DFT results

r²SCAN+rVV10 predicts that a free-standing (111) slab of monoclinic (P21/c) ZrO2 with 3 cation layers (uncovered surfaces) (remark: not checked against measurements) has a mean Bader charge of the cations in cation layer 1, counted inward from the surface and averaged over the two faces of 2.63 e and a mean Bader charge of the cations in cation layer 2, counted inward from the surface and averaged over the two faces of 2.67 e.
r²SCAN+rVV10 gives a free-standing (111) slab of polar orthorhombic (Pca21) Hf0.5Zr0.5O2 with 5 cation layers ([001] polar axis, Hf and Zr on alternating atomic planes, H2O adsorbed on both surfaces at 1 per 45 Å² each) (remark: not checked against measurements) a layer-averaged cation Bader charge (cation layer 1, numbered from the positive face of the polarisation) of 2.65 e, a layer-averaged cation Bader charge (cation layer 2, numbered from the positive face of the polarisation) of 2.67 e, a layer-averaged cation Bader charge (cation layer 3, numbered from the positive face of the polarisation) of 2.67 e, a layer-averaged cation Bader charge (cation layer 4, numbered from the positive face of the polarisation) of 2.67 e and a layer-averaged cation Bader charge (cation layer 5, numbered from the positive face of the polarisation) of 2.66 e.
r²SCAN+rVV10 gives a free-standing (101) slab of polar orthorhombic (Pca21) HfO2 with 16 cation layers (bulk polarization along c, pristine surfaces, named by the polarization of the unrelaxed slab) (remark: not checked against measurements; the film left that phase as it relaxed, and what it became depends on the search; the phase may yet survive in DFT; a lower form may have been missed) a layer-averaged cation Bader charge (cation layer 1, numbered from the positive face of the polarisation) of 2.58 e, a layer-averaged cation Bader charge (cation layer 2, numbered from the positive face of the polarisation) of 2.64 e, a layer-averaged cation Bader charge (cation layer 3, numbered from the positive face of the polarisation) of 2.66 e, a layer-averaged cation Bader charge (cation layer 4, numbered from the positive face of the polarisation) of 2.66 e, a layer-averaged cation Bader charge (cation layer 5, numbered from the positive face of the polarisation) of 2.66 e and a layer-averaged cation Bader charge (cation layer 6, numbered from the positive face of the polarisation) of 2.67 e.
r²SCAN+rVV10 predicts that a substrate-free ultrathin film of anatase-type TiO2 (parent space group I41/amd, (112) orientation, 6 cation layers) (after adsorption of 3 H2O per 29 Å² on each of the two surfaces) (remark: not checked against measurements) has a mean Bader charge of the cations in cation layer 1, counted inward from the surface and averaged over the two faces of 2.32 e, a mean Bader charge of the cations in cation layer 2, counted inward from the surface and averaged over the two faces of 2.36 e and a mean Bader charge of the cations in cation layer 3, counted inward from the surface and averaged over the two faces of 2.36 e.
r²SCAN+rVV10 gives a free-standing (0001) film of 4 cation layers cut from hexagonal (P-3m1) La2O3 (indexed on a 3.9 × 3.9 × 6.1 Å cell, 2×2 cell, with 5 H2O taken up on each face per 53 Å² cell) (remark: not checked against measurements; the film left that phase as it relaxed, and what it became depends on the search; the phase may yet survive in DFT) a mean Bader charge of the cations in cation layer 1, counted inward from the surface and averaged over the two faces of 2.17 e and a mean Bader charge of the cations in cation layer 2, counted inward from the surface and averaged over the two faces of 2.11 e.
r²SCAN+rVV10 gives the 8-cation-layer rutile (P42/mnm) GeO2(100) slab in vacuum (uncovered surfaces) (remark: not checked against measurements) a mean Bader charge of the cations in cation layer 1, counted inward from the surface and averaged over the two faces of 2.45 e, a mean Bader charge of the cations in cation layer 2, counted inward from the surface and averaged over the two faces of 2.58 e, a mean Bader charge of the cations in cation layer 3, counted inward from the surface and averaged over the two faces of 2.59 e and a mean Bader charge of the cations in cation layer 4, counted inward from the surface and averaged over the two faces of 2.59 e.